formula & symmetry & system & functional & computed Eg [eV] & expt. \\
\hline
In4Se5S & Pm & - & DD-RSH-CAM & 1.9 & - \\
HfGe2 & Cmcm & biaxially strained by +1.5% in the (001) plane, cell otherwise fixed & HISS & 0.0 & unstrained HfGe2 (Cmcm): band gap 0 eV (a metal, no gap) \\